Compound & Symmetry & System & Theory & Frequency of the lowest Γ-point optical mode (negative values denote imaginary frequencies) [cm⁻¹] \\
\hline
PtNi & R-3m & at the lattice parameters of CuNi & r2SCAN & 175.8 \\